Calculated properties

- HgIn2PbCl4 [C2/m]: r2SCAN+SOC harmonic mean of the directional hole effective masses 0.798 m_e
- AlAs (aluminum arsenide), (110) slab, 16.1 Å film: HSE06@PBE ionization potential (IP) 5.73 eV [experiment: AlAs (F-43m): ionisation energy = 6 eV]
- AsSe2 [C2/m], 2D form, 2 layers: rVV10 cleaving energy 0.42 J/m^2
- LaLuO3 (lanthanum lutetium oxide) [P-6m2]: DFT-PBEsol calculated Eg 1.77 eV [experiment: LaLuO3 (perovskite, Pnma): optical gap = 5.6 eV]
- RbNbI5Cl [P1]: DFT-HSE06 calculated Eg 1.31 eV
- CuLi5O4 [C2/m], neutral Li vacancy (V_Li) (site 2 of 3), 40-atom cell, from the pure elements: r2SCAN-L (remark: doubtful: it includes the strain energy of another functional's geometry) defect formation enthalpy ΔHf 3.88 eV
- GaZnMg6 [Amm2], neutral Zn vacancy (V_Zn), 32-atom cell, from the pure elements: SevenNet-0 (machine-learned potential) defect formation enthalpy ΔHf 0.56 eV
- ordered Si0.5Ge0.5 [Pmma], In atom occupying a Si lattice site (In_Si), 1 in 16: DFT-r2SCAN unit cell dimension a 3.952 Å, b 3.947 Å, unit-cell parameter c 5.573 Å, average distance from the dopant site to its 4 nearest neighbors 2.553 Å, atomic volume change ΔΩ/Ω0 1.904 %
- LaAg2Al2 [I4/mmm], Pb substituting for Ag, 1 in 10: TM density of states within about 0.4 eV of the Fermi energy 0.536 states/eV per atom
- AgRbBr3 [I4/m]: BEEF-vdW formation energy from the elements -1.07 eV/atom
- Pt7Co5 [Cm], Ir atom occupying a Co lattice site (Ir_Co) (site 4 of 5), 1 in 15: DFT-r2SCAN unit cell dimension a 11.33 Å, b 3.817 Å, unit-cell parameter c 8.560 Å, average distance from the dopant site to its 12 nearest neighbors 2.649 Å, atomic volume change ΔΩ/Ω0 0.574 %
- MnIr8 [I4/mmm], Ni substituting for Ir (next to 10 Ir and 2 Mn), 1 in 24: PET-OMat-S (machine-learned potential) substitution energy 0.21 eV
- ZnTi2N MAX phase, Mo atom occupying a Ti lattice site (Mo_Ti), 1 in 16: DFT-r2SCAN substitution energy 1.71 eV
- ZnAuNi2 [P4/mmm]: WC density of states within about 0.4 eV of the Fermi energy 1.045 states/eV per atom, DOS spin polarization near EF -30.10 %, maximum local spin moment 0.258 μB
- MnRb2Cl5Br [I4mm], neutral Mn vacancy (V_Mn), 36-atom cell: DFT-HSE06 calculated maximum bandgap in the neighbourhood of the Fermi energy 1.002 eV, calculated energy gap between occupied and unoccupied states 1.002 eV, cell spin magnetic moment 9 μB, maximum local spin moment 3.390 μB
- VRu3Si2 [P4/mmm]: DFT-PBEsol (remark: without LO-TO splitting) highest-frequency Γ mode without LO–TO splitting 431 cm^-1
- AlZr2C [R-3m], neutral Zr-on-Al antisite (Zr_Al), 28-atom cell: DFT-r2SCAN density of states within about 0.4 eV of the Fermi energy 0.476 states/eV per atom
- Ga4BAs5 [R3m], Si atom occupying a B lattice site (Si_B), 1 in 4: DFT-r2SCAN unit cell dimension a 3.934 Å, unit-cell parameter c 47.82 Å, average distance from the dopant site to its 4 nearest neighbors 2.505 Å, atomic volume change ΔΩ/Ω0 1.943 %
- MnNbTaB4 [Imm2]: MACE-MPA-0 (machine-learned potential) isotropic shear modulus μ (Hill approximation) 176.6 GPa, Hill Young's modulus EH 434.4 GPa, Poisson's ratio from the Hill-averaged bulk and shear moduli 0.230, polycrystalline longitudinal elastic wave velocity vl 7.444 km/s, transverse elastic wave velocity in the polycrystal 4.409 km/s, elastic-constant Debye temperature TD 681.4 K
- Sn3CuAuCo (10-10) [P-3m1], 10.6 Å film: DFT-r2SCAN density of states within about 0.2 eV of the Fermi energy 0.584 states/eV per atom
- ThNI [P4/nmm], sheet, 1 layer: HSE06+D3(BJ) electron affinity 2.72 eV
- GeC3 [P-4m2]: PET-OMAD-S (machine-learned potential) isotropic shear modulus μ (Hill approximation) 221.0 GPa, Hill Young's modulus EH 517.7 GPa, Poisson's ratio from the Hill-averaged bulk and shear moduli 0.171, polycrystalline longitudinal elastic wave velocity vl 10.26 km/s, transverse elastic wave velocity in the polycrystal 6.462 km/s, elastic-constant Debye temperature TD 1037 K
- NbAgRb2S4 (010) [Fddd], 16.9 Å film: DFT-PBEsol electron affinity 3.34 eV
- MnTlCs2Cl6 (110) [Fm-3m], 14.9 Å film: r2SCAN+rVV10 work function φ 5.62 eV
- TaNi2Al5 [I4/mmm], (100) surface, 9.8 Å film: DFT (LDA) density of states within about 0.2 eV of the Fermi energy 0.369 states/eV per atom
- PdLaSi (11-20) [P63/mmc], 6.3 Å film: HSE12s work function φ 3.45 eV
- In4RhIr3 (100) [I4/mmm], 9.1 Å film: DFT-PBEsol surface energy γ 1.23 J/m^2
- Zn2HgTe3 [Cm], Br atom occupying a Te lattice site (Br_Te) (site 1 of 6), 1 in 18: DFT-r2SCAN unit cell dimension a 16.50 Å, b 4.403 Å, unit-cell parameter c 10.60 Å, average distance from the dopant site to its 4 nearest neighbors 2.923 Å, atomic volume change ΔΩ/Ω0 0.818 %
- AlCu3Nb2 (10-10) [P63/mmc], 8.5 Å film: DFT-PBEsol work function φ 4.04 eV
- D03 GaFe3, Al atom occupying a Ga lattice site (Al_Ga), 1 in 8: DFT-PBEsol substitution energy -0.32 eV
- Bi2Se3O10 [C2/c], Co substituting for Bi, 1 in 4: HISS calculated maximum bandgap in the neighbourhood of the Fermi energy 3.223 eV, calculated energy gap between occupied and unoccupied states 3.223 eV, cell spin magnetic moment 4 μB, maximum local spin moment 3.188 μB
- Pd3Rh2, thin film exposing the (0001) face, about 11 Å thick ({111} on the underlying cubic axes), with Co for the outermost Rh: DFT-HSE06 density of states within about 0.2 eV of the Fermi energy 0.558 states/eV per atom, DOS spin polarization near EF -55.77 %, maximum local spin moment 2.263 μB